Computed values

Q: What does HSE06 hybrid DFT give for a pair made of an Al substitutional and a B substitutional (Al_{C}–B_{C}) in carbon in Fd-3m (charge +1, spin 1/2, about Cs symmetry, nucleus: C with 4 C at 1.50 to 1.55 Å, 1.5 Å from the atom with the most spin) (remark: probably depends on the cell's size)?
A: The smallest-magnitude principal value of the ¹³C hyperfine tensor is -3.70 MHz, the middle principal component of the carbon-13 HFC tensor (ordered by magnitude) is -10.8 MHz, the ¹³C hyperfine tensor eigenvalue with the largest absolute value is -11.7 MHz and the core-polarization contribution to the ¹³C isotropic hyperfine coupling constant is -1.55 MHz.